DFT results

We ran r2SCAN on an In atom (with a share of the trapped electrons; neighbours O at 2.14, 2.17, 2.19 and 2.22 Å; nearest metal In at 2.71 Å; 3.7 Å from the defect) at an O vacancy holding one H (charge -1; as H on metal; the missing O was bonded to 2 In and 2 Ga; nearest metals Ga at 2.0 Å, In at 2.2 Å, In at 2.4 Å, Ga at 2.5 Å and Ga at 3.3 Å) in amorphous In-Ga oxide (In:Ga = 3:1) (remark: such values missed their lab check, which had only other elements; a learned potential made the glass; it may ionize in a larger cell; metals trap two of the electrons, and in HSE06 such forms are almost never as stable as charge +1; includes a lasting rearrangement of the glass; the sign means little, as η is near 1) and found that its ¹¹⁵In quadrupolar coupling constant C_Q is 227 MHz and its asymmetry parameter η of the electric field gradient tensor is 0.96.

When substitutional S on the O site complexed with the Cu interstitial in alpha-quartz silicon(IV) oxide (charge +1, atom: S with 2 Si at 2.12 to 2.13 Å and 1 Cu at 2.13 Å, part of the defect) is calculated with r2SCAN, the net Bader charge on S in the ground state is -1.30 e.

We ran optB88-vdW//r²SCAN+rVV10 on the reaction [C5H13O2Si]* + Ru(tmm)(CO)3 → [C5H13O2Si]Ru(tmm)(CO)2* + CO (Ru(tmm)(CO)3 = tricarbonyl(trimethylenemethane)ruthenium) at a full inhibitor layer of trimethoxy(propyl)silane (bound by Si(nPr)(OMe)3 + H* → SiC5H13O2* + CH4O; 2.3 per nm²) on hydroxylated (-111) surface of monoclinic ZrO2, with 4.5 bridging OH groups per nm² (in-plane cell area 1.33 nm²) (remark: not checked against measurements; from a constrained structure, not a true saddle) and found that its E_TS relative to the separated reactants is 3.99 eV and its activation energy E_a referenced to the adsorbed state is 4.57 eV.

When wurtzite-type AlN with lanthanum substituted on 33.3% of the cation sites (film orientation (0001), -2% biaxial strain, Al32La16N48 simulation cell, one quasi-random structure) is calculated with LDA (remark: the same calculation in r2SCAN+rVV10 missed its lab check), the ε_∞ perpendicular to c is 6.71 and the ε_zz^∞ (z ∥ c) is 6.71.